We ran r²SCAN+SOC on LaPtSiN [P4/nmm] and found that its density of states within about 0.2 eV of the Fermi level is 0.389 states/eV per atom.
When Ni2Lu2Te [P-6m2] is calculated with WC, the density of states within about 0.2 eV of the Fermi level is 1.131 states/eV per atom.
When RhLaAs [I41md] is calculated with r²SCAN+SOC, the density of states within about 0.2 eV of the Fermi level is 0.529 states/eV per atom.
We ran WC on NbW4Ta2 [R-3m] and found that its density of states within about 0.2 eV of the Fermi level is 0.548 states/eV per atom.
We ran optB88-vdW on GaWHfC [P-3m1] and found that its density of states within about 0.2 eV of the Fermi level is 0.358 states/eV per atom.
When MoW2Ta [Immm] (at 4 GPa) is calculated with LDA, the density of states within about 0.2 eV of the Fermi level is 0.391 states/eV per atom and the mean Fermi velocity is 8.159 10⁵ m/s.
When InPd3Mg3 [R-3m] is calculated with GGA-PBEsol, the density of states within about 0.2 eV of the Fermi level is 0.369 states/eV per atom, the shear modulus (Hill average) is 28.20 GPa, the Young's modulus (Hill average) is 76.89 GPa, the elastic constant C11 is 155.0 GPa, the elastic constant C12 is 78.64 GPa and the elastic constant C13 is 60.51 GPa.
When HgBaSbH [P4/nmm] is calculated with GGA-PBEsol, the density of states within about 0.2 eV of the Fermi level is 0.184 states/eV per atom, the shear modulus (Hill average) is 22.07 GPa, the Young's modulus (Hill average) is 56.13 GPa, the elastic constant C11 is 79.42 GPa, the elastic constant C12 is 24.94 GPa and the elastic constant C13 is 28.90 GPa.